Formula; Space group; System; Method; Calculated absolute difference between the G0W0 band gap and 2.3 eV [eV]
AgBaLuSe3; Cmcm; -; derived from G₀W₀@r2SCAN; 0.17
3R-Lu2CCl2; -; -; derived from G₀W₀@r2SCAN; 0.35
In3 Li1 P2 S2; P-4m2; start: r²SCAN; derived from G₀W₀@r2SCAN; 0.20
As1 Cd1 In1 S1; R3m; -; derived from G₀W₀@r2SCAN; 1.26
In2 S1 Se2; Cc; start: r²SCAN; derived from G₀W₀@r2SCAN; 0.10
MgSnP2; I-42d; start: r²SCAN; derived from G₀W₀@r2SCAN; 0.01
gamma-gallium(II) selenide; R3m; start: r²SCAN; derived from G₀W₀@r2SCAN; 0.20
Ga3 In1 S3 Se1; P3m1; start: r²SCAN; derived from G₀W₀@r2SCAN; 0.12
Rb4Au3Cl; Im-3m; start: r²SCAN; derived from G₀W₀@r2SCAN; 0.35
NaMgAs; P4/nmm; start: r²SCAN; derived from G₀W₀@r2SCAN; 0.06
Rb2AgAs; Cmcm; start: r²SCAN; derived from G₀W₀@r2SCAN; 0.14
LuCdCCl; P-3m1; start: r²SCAN; derived from G₀W₀@r2SCAN; 0.05
vacancy-ordered double perovskite rubidium hexaiodoplatinate; -; -; derived from G₀W₀@r2SCAN; 0.55